DFT results

Task: estimate the ωB97M-V//ωB97X-D3(BJ) result for the electron-attachment-induced fragmentation of vapor-phase SiOFBr into SiFBr⁻ and neutral O (remark: not checked against measurements).
Answer: thermodynamic threshold (T = 0 K) 4.45 eV

Task: estimate the CCSD(T)//ωB97X-D3(BJ) result for the gas-phase dissociative ionization e⁻ + iPrNH2 → CH3CHNH2⁺ + CH3 + 2 e⁻ (parent molecule: isopropylamine).
Answer: thermodynamic threshold (T = 0 K) 9.19 eV

Task: estimate the CCSD(T)//ωB97X-D3(BJ) result for the gas-phase dissociative ionization e⁻ + InMe2(AsH3) → InMe(AsH3) + CH3⁺ + 2 e⁻ (remark: not checked against measurements).
Answer: thermodynamic threshold (T = 0 K) 10.90 eV

Task: estimate the CCSD(T)//ωB97X-D3(BJ) result for the gas-phase ion-pair formation e⁻ + CHFClI → CHClI⁺ + F⁻ + e⁻ (remark: not checked against measurements).
Answer: thermodynamic threshold (T = 0 K) 9.14 eV

Task: estimate the B2GP-PLYP-D3(BJ)//ωB97X-D3(BJ) result for the gas-phase dissociative ionization e⁻ + BMe → B + CH3⁺ + 2 e⁻ (remark: not checked against measurements).
Answer: thermodynamic threshold (T = 0 K) 13.61 eV

Task: estimate the CCSD(T)//ωB97X-D3(BJ) result for the gas-phase dissociative electron attachment e⁻ + InMe3(C2H4) → InMe2(C2H4)⁻ + CH3 (remark: not checked against measurements).
Answer: thermodynamic threshold (T = 0 K) 1.75 eV

Task: estimate the r²SCAN-D4//ωB97X-D3(BJ) result for the gas-phase dissociative ionization e⁻ + FeBr2(CO)2 → FeBr2(CO) + CO⁺ + 2 e⁻ (remark: not checked against measurements).
Answer: thermodynamic threshold (T = 0 K) 14.67 eV

Q: What does ωB97M-V//ωB97X-D3(BJ) give for the reaction CrO₂(g) + e⁻ → CrO⁺(g) + O(g) + 2e⁻ (remark: not checked against measurements; unsure, as CCSD(T) disagrees)?
A: The thermodynamic threshold (T = 0 K) is 13.07 eV.

Q: What does ωB97M-V//ωB97X-D3(BJ) give for the gas-phase dissociative ionization e⁻ + nBuNH2 → CH3CH2CH2CH2NH⁺ (rearranged) + H + 2 e⁻ (parent molecule: butylamine)?
A: The thermodynamic threshold (T = 0 K) is 9.30 eV.

Task: estimate the ωB97M-V//ωB97X-D3(BJ) result for the ionizing collision of an electron with a free CF₂BrCF₂Br molecule producing CF₂BrCFBr + F⁺ + 2e (parent molecule: 1,2-dibromotetrafluoroethane).
Answer: thermodynamic threshold (T = 0 K) 22.35 eV

Task: estimate the ωB97M-V//ωB97X-D3(BJ) result for the EI fragmentation VCl₃(NCO) + e⁻ → [NCO]⁺ + VCl₃ + 2e⁻ (gas phase) (remark: not checked against measurements).
Answer: thermodynamic threshold (T = 0 K) 14.65 eV

Task: estimate the ωB97M-V//ωB97X-D3(BJ) result for the gas-phase dissociative ionization e⁻ + Si(OtBu)2 → Si(OtBu)⁺ + OtBu + 2 e⁻ (remark: not checked against measurements).
Answer: thermodynamic threshold (T = 0 K) 10.53 eV

Task: estimate the B2GP-PLYP-D3(BJ)//ωB97X-D3(BJ) result for the gas-phase dissociative ionization e⁻ + InMe2(OSiH3) → InMe2 + SiH3O⁺ (rearranged) + 2 e⁻ (remark: not checked against measurements).
Answer: thermodynamic threshold (T = 0 K) 10.48 eV

Q: What does B2GP-PLYP-D3(BJ)//ωB97X-D3(BJ) give for the reaction SeO₂Br₂(g) + e⁻ → SeOBr₂⁺(g) + O(g) + 2e⁻ (remark: not checked against measurements)?
A: The thermodynamic threshold (T = 0 K) is 12.78 eV.

Task: estimate the B2GP-PLYP-D3(BJ)//ωB97X-D3(BJ) result for the gas-phase dissociative ionization e⁻ + As(NCO)3 → As(NCO)2⁺ + NCO + 2 e⁻ (remark: not checked against measurements).
Answer: thermodynamic threshold (T = 0 K) 11.42 eV

Task: estimate the PBE0-D3(BJ)//ωB97X-D3(BJ) result for the gas-phase dissociative ionization e⁻ + PN → P⁺ + N + 2 e⁻ (parent molecule: phosphorus mononitride) (remark: not checked against measurements).
Answer: thermodynamic threshold (T = 0 K) 16.42 eV

Task: estimate the CCSD(T)//ωB97X-D3(BJ) result for the gas-phase dissociative ionization e⁻ + AlMe3(PH3) → AlMe2(PH3)⁺ + CH3 + 2 e⁻ (remark: not checked against measurements).
Answer: thermodynamic threshold (T = 0 K) 8.78 eV

Task: estimate the CCSD(T)//ωB97X-D3(BJ) result for the gas-phase dissociative electron attachment e⁻ + MoO2Cl(OH) → MoOCl(OH)⁻ + O (remark: not checked against measurements; some of this molecule's thresholds have a large triples correction).
Answer: thermodynamic threshold (T = 0 K) 4.66 eV

Task: estimate the r²SCAN-D4//ωB97X-D3(BJ) result for fragmentation of the vapor-phase THF complex AlH₃(C4H8O) on electron capture into a AlH₃⁻ ion and a THF molecule (thf: tetrahydrofuran) (remark: not checked against measurements).
Answer: thermodynamic threshold (T = 0 K) 0.53 eV

Q: What does r²SCAN-D4//ωB97X-D3(BJ) give for the gas-phase dissociative ionization e⁻ + SnMeBr2 → SnMeBr + Br⁺ + 2 e⁻ (remark: not checked against measurements)?
A: The thermodynamic threshold (T = 0 K) is 14.04 eV.

Q: What does B2GP-PLYP-D3(BJ)//ωB97X-D3(BJ) give for the gas-phase dissociative ionization e⁻ + PH2(SMe) → PH2⁺ + SMe + 2 e⁻ (remark: not checked against measurements)?
A: The thermodynamic threshold (T = 0 K) is 12.43 eV.

Task: estimate the ωB97M-V//ωB97X-D3(BJ) result for the gas-phase ion-pair formation e⁻ + Si(OMe)2 → Si(OMe)⁺ + OCH3⁻ + e⁻ (remark: not checked against measurements).
Answer: thermodynamic threshold (T = 0 K) 9.37 eV

Task: estimate the PBE0-D3(BJ)//ωB97X-D3(BJ) result for the gas-phase dissociative electron attachment e⁻ + Si(CF3)F2 → SiF2 + CF3⁻ (remark: not checked against measurements).
Answer: thermodynamic threshold (T = 0 K) -0.02 eV

Q: What does B2GP-PLYP-D3(BJ)//ωB97X-D3(BJ) give for the reaction GeH₂I₂(g) + e⁻ → GeH₂I⁺(g) + I⁻(g) + e⁻ (remark: not checked against measurements)?
A: The thermodynamic threshold (T = 0 K) is 7.44 eV.

Q: What does CCSD(T)//ωB97X-D3(BJ) give for the gas-phase ion-pair formation e⁻ + SnClBr3 → SnBr3⁺ + Cl⁻ + e⁻ (remark: not checked against measurements)?
A: The thermodynamic threshold (T = 0 K) is 8.20 eV.

Task: estimate the r²SCAN-D4//ωB97X-D3(BJ) result for the reaction SiOBr₂(g) + e⁻ → SiBr₂⁺(g) + O⁻(g) + e⁻ (remark: not checked against measurements).
Answer: thermodynamic threshold (T = 0 K) 13.11 eV

Q: What does PBE0-D3(BJ)//ωB97X-D3(BJ) give for electron-impact ion-pair formation of Ag⁺ and H⁻ from gas-phase AgH (remark: not checked against measurements)?
A: The thermodynamic threshold (T = 0 K) is 9.21 eV.

Q: What does PBE0-D3(BJ)//ωB97X-D3(BJ) give for the gas-phase dissociative ionization e⁻ + ZnEt2(NH3) → ZnEt(NH3) + C2H5⁺ + 2 e⁻ (remark: not checked against measurements)?
A: The thermodynamic threshold (T = 0 K) is 10.90 eV.

Q: What does ωB97M-V//ωB97X-D3(BJ) give for the reaction HfCl₂I(g) + e⁻ → HfCl₂⁺(g) + I⁻(g) + e⁻ (remark: not checked against measurements)?
A: The thermodynamic threshold (T = 0 K) is 8.16 eV.

Task: estimate the ωB97M-V//ωB97X-D3(BJ) result for the gas-phase ion-pair formation e⁻ + BMe2(NCO) → BMe2⁺ + NCO⁻ + e⁻ (remark: not checked against measurements).
Answer: thermodynamic threshold (T = 0 K) 8.28 eV

Task: estimate the r²SCAN-D4//ωB97X-D3(BJ) result for the gas-phase ion-pair formation e⁻ + SiMe2(OMe)2 → SiMe2(OMe)⁺ + OCH3⁻ + e⁻ (remark: not checked against measurements).
Answer: thermodynamic threshold (T = 0 K) 9.53 eV

Q: What does PBE0-D3(BJ)//ωB97X-D3(BJ) give for the gas-phase dissociative electron attachment e⁻ + WHCl4 → WHCl3 + Cl⁻ (remark: not checked against measurements)?
A: The thermodynamic threshold (T = 0 K) is -0.57 eV.